DFT results

We ran PBEsol ΔSCF on r2SCAN+rVV10 geometries on a surface Y atom (bonded to 5 O, and to O of the adsorbate; 1.5 Å below the adsorbate-free surface's top heavy atom) beside reacted HCOOH (split into CHO2 (on Y) and H (on O)) on hydroxyl-terminated bixbyite Y2O3(111) with 3.1 bridging OH groups per square nanometer (at a coverage of 0.52/nm²) (remark: its lab check passed, but had no case like this; other products may be lower; less sure for a transition metal in a compound) and found that its Y 3d5/2 BE shift from the substrate signal is 0.49 eV.